Calculated properties

amorphous indium gallium zinc oxide with an atomic ratio of In:Ga:Zn = 1:3:6, Ga atom (bonded to 4 O; 2.50 Å from the defect) at interstitial H (charge -1; as a hydroxyl; nearest metals Ga at 2.5 Å, Zn at 2.5 Å, In at 3.0 Å, In at 3.0 Å and Ga at 3.0 Å) by HSE06 on r2SCAN geometries (remark: such values missed their lab check; a learned potential made the glass; it may ionize in a larger cell; metals trap two of the electrons, and in HSE06 such forms are almost never as stable as charge +1) → quadrupole interaction constant C_Q of the ⁷¹Ga nucleus -9.6 MHz
4H-SiC, F_C–C_Si, 4H polytype, charge +2, spin 1/2, on the hexagonal site of Si and the quasi-cubic site of C, about Cs symmetry, nucleus: C with 3 C at 1.56 to 1.57 Å, part of the defect and with the most spin by r2SCAN on HSE06 geometries → integrated spin magnetization in the atom's Voronoi volume 0.557 electrons
Co1 Si2 (Fm-3m, No. 225), In_i by RPBE on r2SCAN geometries (remark: not checked against measurements; it pushes an atom of Si off its site) → heat of solution of In from bulk indium 3.24 eV
non-crystalline In-Zn oxide of metal composition In:Zn = 1:1, In atom (with a share of the trapped electrons; neighbours O at 2.16, 2.18, 2.23, 2.24 and 2.25 Å; nearest metal Zn at 2.92 Å; 1.94 Å from the defect) at an O vacancy with one H 3.4 Å away (charge -1; as H on metal; the missing O was bonded to 3 In and 1 Zn; the metals nearest to the vacant site are Zn at 1.6 Å, In at 1.9 Å, In at 1.9 Å, In at 2.8 Å and In at 3.4 Å) by HSE06 on r2SCAN geometries (remark: such values missed their lab check, which had only other elements; a learned potential made the glass; it may ionize in a larger cell; metals trap two of the electrons, and in HSE06 such forms are almost never as stable as charge +1; the sign means little, as η is near 1) → indium-115 quadrupolar coupling C_Q 60 MHz, electric field gradient asymmetry parameter 0.98
Mg1 O1 (Fm-3m, No. 225), Au_Mg, charge +2, spin 1/2, about D4h symmetry, nucleus: Au with 6 O at 2.02 to 2.21 Å, part of the defect and with the most spin by r2SCAN on HSE06 geometries → integrated spin magnetization in the atom's Voronoi volume 0.381 electrons
trisilylamine adsorbed on Si(100)-(2×1), with one F on each dimer atom, non-dissociative adsorption, θ = 0.85 nm⁻² by r2SCAN+rVV10 (remark: at best metastable, as a reacted form is lower in r2SCAN+rVV10) → shortest nonbonded Si···F distance between adsorbate Si and surface F 3.02 angstrom, largest Δr(Si–H) upon adsorption 0.017 angstrom, largest Δr(Si–N) upon adsorption 0.015 angstrom
monoclinic HfO2 (P21/c), Mg on Hf's site next to Nb on Hf's site, in its lowest form at each charge by HSE06 (remark: the pair may not be bound; the supercell may bias an open shell's anisotropy; not checked against measurements) → change in defect formation energy at -1.5% volumetric strain under hydrostatic deformation, charge state -3, Fermi level at the VBM 115 meV, change in defect formation energy at +1.5% volumetric strain under hydrostatic deformation, charge state -3, Fermi level at the VBM -68 meV, formation enthalpy change of the defect in charge state -3 with -2% equibiaxial strain in the (001) plane, Fermi energy at the valence-band edge 290 meV, formation enthalpy change of the defect in charge state -3 with +2% equibiaxial strain in the (001) plane, Fermi energy at the valence-band edge -248 meV, ΔE^f (q = -3, EF = Ev, σ ∥ [100], ε = -1%) 139 meV, ΔE^f (q = -3, EF = Ev, σ ∥ [100], ε = +1%) -137 meV
MgZnO2 in space group Pmc2₁ with 3.12% Si substitution on the Zn sublattice, 6.6×10²⁰ cm⁻³, long-range-ordered alloy, regularly spaced neutral dopants, constrained to the pristine r2SCAN cell, no SO coupling by TASK on r2SCAN geometries (remark: not checked against measurements) → doping-induced shift of the lowest VBM-derived level -0.138 eV, VBM spectral weight (lowest split component) 7 %, shift caused by doping in the second lowest of the levels split from the top of the valence band -0.060 eV, second-lowest-sublevel spectral weight of the split valence band edge Ev 27 %, doping-induced energy shift of the 3rd-lowest sublevel of the split valence band edge 0.079 eV, spectral weight of the third-lowest component of the split valence band edge 55 %
amorphous form of In2O3, O atom (bonded to 4 In; 3.91 Å from the defect) at interstitial H (charge -1; as H on metal; nearest metals In at 1.9 Å, In at 2.0 Å, In at 2.9 Å, In at 3.3 Å and In at 3.4 Å) by r2SCAN (remark: not checked against measurements; a learned potential made the glass; the structure isn't a minimum in HSE06; usually not the lowest form at this charge; without the cell's charged background, about 0.2 eV higher per unit of positive charge; with the core hole its sign may differ) → O 1s binding energy shift in the initial-state approximation, relative to the O mean in the pristine film -0.11 eV, O 1s BE shift (initial state only, same atom, defective minus pristine) -0.03 eV
α-cristobalite SiO2(101) with 4.9 single silanols per nm², reaction O-InMe2* + H2Se → O-InMe(SeH)* + CH4 (co-reactant's ligand exchange; following O-H* + InMe3 → O-InMe2* + CH4; the grafted In is bonded to one O and one OH of the surface), 1.63 nm² cell by HSE06-D3(BJ)//r2SCAN+rVV10 → post-reaction slab LUMO (vs. vacuum, any volatile product removed) -1.56 eV
bare Rh(111), ordered monolayer of the sulfonic acid C6H6O3S (R-SO3H → RSO3* + ½ H2, R = phenyl), 3.22 molecules per nm², 1 per cell by rev-vdW-DF2 (remark: this kind of calculation missed its lab check; such changes were mostly too negative) → coating-induced work function change -2.50 eV
antipolar Pbca polymorph of HfO2 co-substituted with gadolinium (12.5% of metal sites) and silicon (6.25% of metal sites) and compensated by oxygen vacancies (3.12% of oxygen sites), stress-free, Hf26Gd4Si2O62 SQS supercell, one configuration by LDA (remark: not checked against measurements) → pseudocubic lattice parameter, shortest axis 4.992 angstrom, second-longest pseudocubic lattice parameter 5.015 angstrom, largest pseudocubic lattice parameter 5.223 angstrom
SiF3CH3 adsorbate on a Ni/Si-terminated NiSi(010) slab (bulk axes b < a < c) by optB88-vdW//rev-vdW-DF2 (remark: the same calculation in rev-vdW-DF2 missed its lab check on binding energies) → harmonic-oscillator adsorption free energy at 10 Pa, 200 °C 0.77 eV, harmonic-oscillator adsorption free energy at 10 Pa, 300 °C 0.99 eV, harmonic-oscillator adsorption free energy at 10 Pa, 400 °C 1.21 eV
amorphous In-Ga-Zn oxide (In:Ga:Zn = 1:1:2), O atom (bonded to 4 Zn; 3.77 Å from the defect) at an O vacancy holding one H (charge -1; as H on metal; the missing O was bonded to 2 In and 2 Zn; nearest metals Zn at 1.9 Å, In at 2.1 Å, Zn at 2.7 Å, In at 3.0 Å and Ga at 3.2 Å) by r2SCAN (remark: such values missed their lab check; a learned potential made the glass; metals trap two of the electrons, and in HSE06 such forms are almost never as stable as charge +1) → ¹⁷O NMR quadrupolar coupling parameter C_Q -1.86 MHz, electric field gradient asymmetry parameter 0.84
hexagonal La2O3 (P-3m1), Ge on La's site next to Si on La's site, charge +1, spin 1/2, about C1 symmetry, nucleus: O with 5 La at 2.42 to 2.81 Å, 3.3 Å from the atom with the most spin, mean of 2 alike by PBEsol on HSE06 geometries (remark: this charge is never the stable one) → Fermi contact hyperfine coupling a_iso of ¹⁷O -8.84 MHz, A_dip(¹⁷O) (A∥ = A_iso + 2A_dip) -4.42 MHz, CQ(¹⁷O) 1.06 MHz, integrated spin magnetization in the atom's Voronoi volume 0.036 electrons
unpassivated tetragonal W2N(001) slab with the β-Mo2N structure, ordered monolayer of the carboxylic acid C19H38O2 (R-COOH → RCOO* + ½ H2, R = octadecyl), areal density 3.64 nm⁻², 2-molecule supercell by rev-vdW-DF2 (remark: not checked against measurements) → bare-substrate work function 4.23 eV
abstraction reaction Al(CH3)2Cl + NH2 → Al(CH2)(CH3)Cl + NH3 in the gas phase by ωB97M-V//ωB97X-D3(BJ) (remark: this method missed its lab check on activation energies; the saddle lies below the separated products) → activation enthalpy ΔH‡ at 298 K for the doublet pathway from isolated reactants -33.4 kJ/mol
amorphous Ga-Zn oxide (Ga:Zn = 1:5), Zn atom (with a share of the trapped electrons; neighbours O at 1.99, 2.03 and 2.13 Å; nearest metal Ga at 2.47 Å; 2.48 Å from the defect) at interstitial H (charge -1; as a hydroxyl; nearest metals Zn at 2.4 Å, Ga at 2.4 Å, Zn at 2.5 Å, Zn at 2.7 Å and Zn at 2.7 Å) by HSE06 on r2SCAN geometries (remark: such values missed their lab check; a learned potential made the glass; metals trap two of the electrons, and in HSE06 such forms are almost never as stable as charge +1; includes a lasting rearrangement of the glass) → zinc-67 quadrupolar coupling C_Q -23.0 MHz, electric field gradient asymmetry parameter 0.49
SiHCl3 on the GaN(0001) surface with 3/4 ML NH2 and 1/4 ML NH3 on the top Ga atoms, non-dissociative adsorption, θ = 0.95 nm⁻² by r2SCAN+rVV10 (remark: not checked against measurements; the slab has an unscreened polarization field) → E_slab+ads − E_slab − E_ads,free -0.40 eV
CpH adsorbed on Al/Cu-terminated θ-CuAl2(101) by detailed balance with unit sticking on rev-vdW-DF2 (remark: this method missed its lab check on binding energies) → log₁₀ of the desorption rate coefficient in s⁻¹ at 200 °C 11.2, log₁₀ of the desorption rate coefficient in s⁻¹ at 300 °C 12.3, log₁₀ of the desorption rate coefficient in s⁻¹ at 400 °C 13.1
amorphous form of Ga2O3, O atom (bonded to 3 Ga; 2.70 Å from the defect) (the lower in shift of 2 such) at interstitial H (charge -1; as H on metal; nearest metals Ga at 1.6 Å, Ga at 2.0 Å, Ga at 2.7 Å, Ga at 2.9 Å and Ga at 2.9 Å) by r2SCAN (remark: not checked against measurements; a learned potential made the glass; usually not the lowest form at this charge; without the cell's charged background, about 0.2 eV higher per unit of positive charge; with the core hole its sign may differ) → O 1s binding energy shift in the initial-state approximation, relative to the O mean in the pristine film -0.45 eV, O 1s BE shift (initial state only, same atom, defective minus pristine) -0.11 eV
cubic BN (F-43m) with Si/(Si+B) = 3.12% (2.7×10²¹ cm⁻³), neutral dopants in a periodic supercell, undoped r2SCAN lattice parameters, without SOC by TASK on r2SCAN geometries (remark: the same calculation in HSE06 missed its lab check) → EF − EV 6.001 eV, optical (conductivity) effective mass of electrons 0.424 m_e, plasma energy Ep without background dielectric screening 2.94 eV
reaction Cu(acac)2(g) + H2(g) → Cu(s) + Hacac(g) + CH3CCH(g) + CH2CO(g) + H2O(g), Hacac: acetylacetone (enol), acac: acetylacetonate by rev-vdW-DF2 (remark: this method missed its lab check, putting depositions too far uphill) → ZPE-uncorrected reaction energy (electronic energies only) 2.13 eV, Gibbs free energy of reaction at 200 °C and 1 bar partial pressure of each gas 0.30 eV, Gibbs free energy of reaction at 300 °C and 1 bar partial pressure of each gas -0.07 eV, Gibbs free energy of reaction at 400 °C and 1 bar partial pressure of each gas -0.43 eV
non-crystalline In-Zn oxide of metal composition In:Zn = 1:3, O atom (bonded to 1 In and 3 Zn; 3.91 Å from the defect) at an O vacancy holding two H (charge +2; as one H on metal and a hydroxyl; the missing O was bonded to 4 Zn; nearest metals Zn at 1.9 Å, Zn at 1.9 Å, Zn at 2.1 Å, Zn at 3.2 Å and Zn at 3.4 Å) by LAK on r2SCAN geometries (remark: such values missed their lab check; a learned potential made the glass) → ¹⁷O NMR quadrupolar coupling parameter C_Q 2.69 MHz